Formula & Symmetry & Method & Lowest zone-center optical phonon frequency (negative if imaginary) [1/cm] \\
\hline
PbCd$_3$Te$_4$ & Amm2, no. 38 & PET-OMat-S (machine-learned potential) & 17.09 \\